Simulation summary

DFT (r2SCAN) gives W5Si3 in I4/mcm a spin polarisation of the current, negative for the minority spin of 0.0 %, a lowest plasma frequency of any direction of 3.43 eV, a highest plasma frequency of any direction of 3.73 eV, a resistivity times mean free path of 15.9 10⁻¹⁶ Ω m², a resistivity times mean free path, along the best axis of 15.2 10⁻¹⁶ Ω m² and a resistivity times mean free path, along the worst axis of 17.7 10⁻¹⁶ Ω m².
r2SCAN+rVV10 gives Na2Ti2As2H in I4/mmm, tetragonal an energy of formation of -0.78 eV per atom.
DFT (r2SCAN) predicts that radium lead tungsten oxide (RaPbW2O8) in I-4, tetragonal has a net moment of 0.00 μB per atom.
DFT (r2SCAN) gives barium tin telluride (Ba4SnTe5) in Imm2, orthorhombic a density of 5.10 g/cm³, an energy above competing phases of 30 meV/atom and a cohesive energy of 4.00 eV/atom.
r2SCAN+rVV10 predicts that cesium chromium bromide (CsCrBr3) in C2/c, monoclinic has a density of 4.51 g/cm³, an energy above competing phases of -12 meV/atom and a cohesive energy of 3.27 eV/atom.
Experiment gives YCuSe2 (trigonal, P-3) a density of 5.57 g/cm³ (X-ray). r2SCAN+rVV10 predicts that yttrium copper selenide (YCuSe2) in P3m1, trigonal has a density of 5.66 g/cm³, an energy above competing phases of 14 meV/atom and a cohesive energy of 4.89 eV/atom.
DFT-PBEsol gives Ni5Al4Sn in P4/mmm a volume of 12.5 Å³ per atom.
DFT (r2SCAN) predicts that NbSbO4 in Cc (remark: without LO-TO splitting) has a top optical phonon of 897 cm⁻¹.
DFT (r2SCAN) gives potassium copper tantalum sulfide (KCu2TaS4) in Ama2, orthorhombic a net moment of 0.00 μB per atom.
DFT (r2SCAN) gives Ba2CaSeO6 in Fm-3m, cubic a calculated Kane energy of the transition across the least direct gap of 0.00 eV.
DFT (r2SCAN) predicts that strontium gallium silicide (Sr3Ga2Si2) in Immm, orthorhombic has a density of 4.04 g/cm³, an energy above competing phases of -14 meV/atom, a cohesive energy of 3.50 eV/atom and a states at Fermi level of 0.27 per eV per atom.
r2SCAN+rVV10 gives ThAs2 in Pnma an energy of formation of -1.24 eV per atom.
DFT (r2SCAN) predicts that SrSb in P63/mmc has a width of the hyperbolic range of photon energy of 1.52 eV, a chroma C* of 6, a lightness L* of 68, a redness a* of -5, a yellowness b* of -4 and a least plasma energy over polarisations of 0.95 eV.
hybrid DFT (HSE06) predicts that NaTiON in Pmmn has a calculated band gap of 2.05 eV.
hybrid DFT (HSE06) gives Rb2AgAsCl6 in Fm-3m, cubic a calculated band gap of 1.98 eV.
DFT (r2SCAN) gives BaLaAgCl6 in P3 an electronic permittivity of 3.67.
phonons alone in r2SCAN, at 300 K gives CaNiGa2 intermetallic in Cmcm, orthorhombic a mean free path of electrons at 300 K in r2SCAN of 7.5 nm.
BEEF-vdW against the same mixture gives Hf2SnN MAX phase (compare: mixture) an energy in BEEF-vdW above the mixture of its competing phases of 41 meV per atom.
Boltzmann equation in r2SCAN predicts that magnesium zirconium oxide (MgZrO3) in R3c, rhombohedral (temperature: 300) has a mean lattice thermal conductivity in r2SCAN at 300 K of 10.6 W/(m K), a lattice thermal conductivity in its worst direction at 300 K by the Boltzmann equation in r2SCAN of 10.33 W/(m K), a ratio of the best direction's lattice thermal conductivity to the worst's at 300 K by the Boltzmann equation in r2SCAN of 1.09, a mean width of the phonons, as a share of their frequency, at 300 K by the Boltzmann equation in r2SCAN of 1.5 % and a share of the lattice thermal conductivity that is tunnelling between modes at 300 K by the Boltzmann equation in r2SCAN of 4 %.
r2SCAN+rVV10 predicts that Nd3AgSiS7 in P63 has a volume of 21.9 Å³ per atom.
r2SCAN, from the optical spectrum predicts that Au2BiP2 in Cmcm has a plasma energy of the free electrons of 5.02 eV.
r2SCAN+rVV10 gives Ba5Ta4S15 in C2/m a calculated band gap of 0.95 eV.
DFT (r2SCAN) predicts that LiSn3 intermetallic in I4/mmm, tetragonal has a volume of 24.6 Å³ per atom.
r2SCAN+rVV10, from the Fermi surface predicts that ScCrC2 in P63/mmc has a mean plasma frequency of 3.44 eV.